{"formula": "LaZrIr", "sg": "P4/nmm", "xc": "r²SCAN", "DOS at the Fermi level [per eV per atom]": 1.10}
{"formula": "Y4SnGeTe2", "sg": "I-4m2", "xc": "r2SCAN+rVV10", "DOS at the Fermi level [per eV per atom]": 0.13}
{"formula": "HfNi5Si", "sg": "P4/mmm", "xc": "r²SCAN", "DOS at the Fermi level [per eV per atom]": 0.24}
{"formula": "Sc3Mg2Ru", "sg": "P4/mmm", "xc": "r²SCAN", "DOS at the Fermi level [per eV per atom]": 0.40}